r²SCAN gives Ag12InAl3 (P4/mmm) a volume-normalized absorption cross section of a small nanosphere in water (400–700 nm) of 23 μm²/μm³ and a volume-normalized absorption cross section of a small nanosphere in water (700–1350 nm) of 2.4 μm²/μm³.

r²SCAN gives Ge2RhSiSr (I4mm, tetragonal) a volume-normalized absorption cross section of a small nanosphere in water (400–700 nm) of 19 μm²/μm³ and a volume-normalized absorption cross section of a small nanosphere in water (700–1350 nm) of 4.1 μm²/μm³.

r2SCAN+rVV10 predicts that AgICl (C2/m) has a volume-normalized absorption cross section of a small nanosphere in water (400–700 nm) of 32 μm²/μm³ and a volume-normalized absorption cross section of a small nanosphere in water (700–1350 nm) of 5.7 μm²/μm³.

r²SCAN predicts that EuCo2Al9 (P6/mmm) has a volume-normalized absorption cross section of a small nanosphere in water (400–700 nm) of 10 μm²/μm³ and a volume-normalized absorption cross section of a small nanosphere in water (700–1350 nm) of 3.1 μm²/μm³.

r²SCAN predicts that SrMgAu4Sn2 (R-3m) has a volume-normalized absorption cross section of a small nanosphere in water (400–700 nm) of 16 μm²/μm³ and a volume-normalized absorption cross section of a small nanosphere in water (700–1350 nm) of 3.3 μm²/μm³.

r2SCAN+rVV10 gives Pd3Te4 (R-3m, rhombohedral) a volume-normalized absorption cross section of a small nanosphere in water (400–700 nm) of 19 μm²/μm³ and a volume-normalized absorption cross section of a small nanosphere in water (700–1350 nm) of 2.8 μm²/μm³.

r²SCAN predicts that La2N6Re2Th (I4/mmm, tetragonal) has a volume-normalized absorption cross section of a small nanosphere in water (400–700 nm) of 15 μm²/μm³ and a volume-normalized absorption cross section of a small nanosphere in water (700–1350 nm) of 8.4 μm²/μm³.

r²SCAN gives ordered Zn2Ga0.5Al2.5 (C2/m, monoclinic) a volume-normalized absorption cross section of a small nanosphere in water (400–700 nm) of 2.4 μm²/μm³ and a volume-normalized absorption cross section of a small nanosphere in water (700–1350 nm) of 0.64 μm²/μm³.

r²SCAN predicts that Ba2GaPt6Sb (C2/m, monoclinic) has a volume-normalized absorption cross section of a small nanosphere in water (400–700 nm) of 17 μm²/μm³ and a volume-normalized absorption cross section of a small nanosphere in water (700–1350 nm) of 5.7 μm²/μm³.

r²SCAN gives Al3Pd4Ti (R-3m, rhombohedral) a volume-normalized absorption cross section of a small nanosphere in water (400–700 nm) of 21 μm²/μm³ and a volume-normalized absorption cross section of a small nanosphere in water (700–1350 nm) of 5.3 μm²/μm³.

r²SCAN gives BaRh4Sn6 (I-42m, tetragonal) a volume-normalized absorption cross section of a small nanosphere in water (400–700 nm) of 11 μm²/μm³ and a volume-normalized absorption cross section of a small nanosphere in water (700–1350 nm) of 3.4 μm²/μm³.

r²SCAN gives FeHfMnTa (F-43m, cubic) a volume-normalized absorption cross section of a small nanosphere in water (400–700 nm) of 7.4 μm²/μm³ and a volume-normalized absorption cross section of a small nanosphere in water (700–1350 nm) of 3.3 μm²/μm³.

r²SCAN predicts that Al5Ba2GeSr3 (P-6m2, hexagonal) has a volume-normalized absorption cross section of a small nanosphere in water (400–700 nm) of 17 μm²/μm³ and a volume-normalized absorption cross section of a small nanosphere in water (700–1350 nm) of 5.2 μm²/μm³.

r²SCAN predicts that Ca3Ga3Zn8 (Immm, orthorhombic) has a volume-normalized absorption cross section of a small nanosphere in water (400–700 nm) of 13 μm²/μm³ and a volume-normalized absorption cross section of a small nanosphere in water (700–1350 nm) of 3.3 μm²/μm³.

r²SCAN predicts that Cl5NSc4 (C2/m, monoclinic) has a volume-normalized absorption cross section of a small nanosphere in water (400–700 nm) of 31 μm²/μm³ and a volume-normalized absorption cross section of a small nanosphere in water (700–1350 nm) of 9.8 μm²/μm³.

r²SCAN predicts that AlF6Sr (R-3m, rhombohedral) has a volume-normalized absorption cross section of a small nanosphere in water (400–700 nm) of 3.3 μm²/μm³ and a volume-normalized absorption cross section of a small nanosphere in water (700–1350 nm) of 20 μm²/μm³.

r2SCAN+rVV10 gives CuGaTe2 (R3m) a volume-normalized absorption cross section of a small nanosphere in water (400–700 nm) of 6.9 μm²/μm³ and a volume-normalized absorption cross section of a small nanosphere in water (700–1350 nm) of 4.2 μm²/μm³.

r²SCAN gives AgHfPd (C2/m, monoclinic) a volume-normalized absorption cross section of a small nanosphere in water (400–700 nm) of 11 μm²/μm³ and a volume-normalized absorption cross section of a small nanosphere in water (700–1350 nm) of 7.3 μm²/μm³.

r²SCAN gives Al3Nb3NiSi2 (P-62m, hexagonal) a volume-normalized absorption cross section of a small nanosphere in water (400–700 nm) of 13 μm²/μm³ and a volume-normalized absorption cross section of a small nanosphere in water (700–1350 nm) of 3.0 μm²/μm³.

r²SCAN predicts that FeRh2Ta (P4/mmm, tetragonal) has a volume-normalized absorption cross section of a small nanosphere in water (400–700 nm) of 6.9 μm²/μm³ and a volume-normalized absorption cross section of a small nanosphere in water (700–1350 nm) of 3.2 μm²/μm³.

r²SCAN predicts that Al5PtSc6 (Cmmm, orthorhombic) has a volume-normalized absorption cross section of a small nanosphere in water (400–700 nm) of 16 μm²/μm³ and a volume-normalized absorption cross section of a small nanosphere in water (700–1350 nm) of 4.3 μm²/μm³.

r²SCAN predicts that NiSiZr (P21/m, monoclinic) has a volume-normalized absorption cross section of a small nanosphere in water (400–700 nm) of 12 μm²/μm³ and a volume-normalized absorption cross section of a small nanosphere in water (700–1350 nm) of 3.8 μm²/μm³.

r²SCAN gives LaTi2Ir2 (I4/mmm) a volume-normalized absorption cross section of a small nanosphere in water (400–700 nm) of 14 μm²/μm³ and a volume-normalized absorption cross section of a small nanosphere in water (700–1350 nm) of 5.2 μm²/μm³.

r²SCAN gives Cu3Pd4Zr2 (C2/m, monoclinic) a volume-normalized absorption cross section of a small nanosphere in water (400–700 nm) of 12 μm²/μm³ and a volume-normalized absorption cross section of a small nanosphere in water (700–1350 nm) of 5.4 μm²/μm³.